tetragonal Sc₄FeZn (P4/mmm)
functional: HSE06 hybrid DFT
remark: doubtful: the average over energy may be far from the value at the Fermi level itself, and can even change the other way
density of electronic states g(E) within roughly 0.2 eV on either side of the Fermi level: 0.253 states/eV per atom

tetragonal ordered BaMg₀.₇₅Zn₀.₂₅ (P4/mmm), (001)-plane biaxial strain: +1.2%
functional: DFT (PBEsol)
density of electronic states g(E) within roughly 0.2 eV on either side of the Fermi level: 0.822 states/eV per atom
strain-induced change in total energy: 0.997 meV per atom
mean in-plane stress σ_∥ (positive = tensile): 0.304 GPa

tetragonal BaRuPF (P4/nmm), ε_[100] = -1%, uniaxial
functional: revTPSS
density of electronic states g(E) within roughly 0.2 eV on either side of the Fermi level: 0.263 states/eV per atom

1T-NbS₂
functional: LDA (VWN)
density of electronic states g(E) within roughly 0.2 eV on either side of the Fermi level: 0.617 states/eV per atom
mean Fermi speed: 4.372 10⁵ m/s